First-principles data

1. Hf₄C₂N (No. 12): r2SCAN calculated bandgap 0.00 eV
2. KPbSb (P63mc): HSE06 calculated bandgap 0.65 eV
3. KSrIrO₃ (No. 12): r2SCAN calculated bandgap 0.00 eV
4. Sr12Fe8O27 (P-1): HSE06 calculated bandgap 0.00 eV
5. Fr₃CeF₆ (No. 12): HSE06 calculated bandgap 3.02 eV
6. C₄H₁₄Cl₄N₂Pd (No. 14): HSE06 calculated bandgap 2.89 eV
7. InHCl₄ (No. 15): HSE06 calculated bandgap 5.12 eV
8. Cs3Ag2InF9 (P-3m1): r2SCAN calculated bandgap 0.00 eV
9. CoFeP₂O₇ (No. 1): r²SCAN+U calculated bandgap 2.84 eV
10. RbCaVF₆ (No. 74): HSE06 calculated bandgap 3.63 eV
11. CuAlGeS₄ (No. 82): HSE06 calculated bandgap 2.94 eV
12. Y₃O₃Se (No. 148): HSE06 calculated bandgap 1.06 eV
13. Ho₂O₂(CN₂) (No. 164): r2SCAN (remark: 4f levels left out) calculated bandgap 4.37 eV
14. BaRuGaP (No. 129): HSE06 calculated bandgap 0.00 eV
15. SrNi₂P₃ (No. 14): HSE06 calculated bandgap 0.39 eV
16. SrMo₂O₄(AsO₄)₂ (No. 14): HSE06 calculated bandgap 4.34 eV
17. RbC₂AsO₆ (No. 15): HSE06 calculated bandgap 6.20 eV
18. Ca₁₂AgZn₆ (No. 204): r2SCAN calculated bandgap 0.00 eV
19. NaAsTeO₅ (No. 2): HSE06 calculated bandgap 4.64 eV
20. Na₅Ca₂Al(PO₄)₄ (No. 9): HSE06 calculated bandgap 6.62 eV
21. Ta2Ru3Sn2 (R3m): GW (G0W0@r²SCAN) calculated bandgap 0.59 eV
22. Zr₃Pd₃Al₂ (No. 193): r2SCAN calculated bandgap 0.00 eV
23. BaSr2CaTe4 (P2/m): HSE06 calculated bandgap 2.33 eV
24. Sm₃IrO₇ (No. 6): HSE06 (remark: 4f levels left out) calculated bandgap 1.54 eV